Calculated properties

compound	space group	system	experiment	functional	result
La2Si2O7	Fd-3m	-2.4% uniaxial strain along [001]	-	DFT (PBEsol)	theoretical Eg^dir 4.091 eV
Mg₂AsBr	R3m, no. 160	at a pressure of 2 GPa	-	vdW-DF-cx	theoretical Eg^dir 0.273 eV
Sc₅GaN₆	P-6m2, no. 187	uniaxial strain ∥ [0001]: -1.5%	-	HSE06 hybrid DFT	theoretical Eg^dir 2.757 eV
GeS	-	sheet, on the lattice of GeSe	-	HSE06 hybrid DFT	theoretical Eg^dir 2.409 eV
HfSnTe2Se2	C2	-1.5% uniaxial strain along [100]	-	HSE06 hybrid DFT	theoretical Eg^dir 1.025 eV
Sc5InN6	C2/m	-	-	HSE06 hybrid DFT	theoretical Eg^dir 1.562 eV
CdPt₃O₆	Cmmm, no. 65	at the lattice parameters of Pt₃ZnO₆	-	HSE06@PBE	theoretical Eg^dir 1.317 eV
MoSeTe	P-3m1, no. 164	(0001) biaxial strain, ε = -3.6%	-	PBE+D3(BJ)	theoretical Eg^dir 1.057 eV
Al₂InSb₂As	Imm2, no. 44	-	-	DFT-LDA	theoretical Eg^dir 0.585 eV
SnSiGeO₆	P1, no. 1	(001) biaxial strain, ε∥ = -4.5%, ε⊥ = 0	-	HSE06@PBE	theoretical Eg^dir 5.081 eV
ordered Sb₂Se₀.₅Te₂.₅	-	two-dimensional structure, both in-plane lattice constants changed by +1%	-	PBE0@PBE	theoretical Eg^dir 1.773 eV
rhombohedral bismuth ferrite	R3c, no. 161	(0001) biaxial strain, ε = -0.75%	unstrained BiFeO3 (R3c): ordered moment = 3.75 μB (for Fe)	HSE06 hybrid DFT	theoretical Eg^dir 3.392 eV; maximum site-projected spin moment 4.124 μ_B
zinc-blende indium phosphide	-	-	band gap = 1.35 eV (sphalerite, at Γ)	PBEsol0	theoretical Eg^dir 1.983 eV
CdAgPO4	Cmcm	-	-	HSE06@PBE	theoretical Eg^dir 3.593 eV
zinc orthostannate	Pbam, no. 55	(001) biaxial strain, ε = +1%	-	PBE+D3(BJ)	theoretical Eg^dir 1.365 eV
rhombohedral barium titanate	R3m, no. 160	-	BaTiO3 (P4mm): smallest direct gap = 3.05 eV (298 K, optical absorption)	GW (G0W0@PBE)	theoretical Eg^dir 4.640 eV
ordered Ga₀.₅Al₀.₅Sb₀.₇₅As₀.₂₅	Cm, no. 8	-	-	r2SCAN meta-GGA	theoretical Eg^dir 0.630 eV
ordered MoS₀.₂₅Se₁.₇₅	Cm, no. 8	under uniaxial strain of +1.6% in the [010] direction, other dimensions fixed	-	PBE+D3(BJ)	theoretical Eg^dir 1.187 eV
ordered PbSe₀.₂₅Te₀.₇₅	P4/mmm, no. 123	-	-	DFT (PBEsol)	theoretical Eg^dir 0.237 eV
NbBiLi₂O₆	P4/m, no. 83	at a pressure of 8 GPa	-	r2SCAN+SOC	theoretical Eg^dir 0.809 eV
Ga₂CS	R3m, no. 160	uniaxial strain ∥ [0001]: -2%	-	MS2	theoretical Eg^dir 1.483 eV
ordered Si₀.₅Ge₀.₅	P3m1, no. 156	(0001) biaxial strain, ε = +1.2%	-	LAK	theoretical Eg^dir 1.133 eV
ordered Sn₀.₅GeSi₁.₅N₄	Pm, no. 6	-	-	DFT-LDA	theoretical Eg^dir 2.579 eV
LuGa2AlO6	R3	-	-	DFT (PBEsol)	theoretical Eg^dir 3.288 eV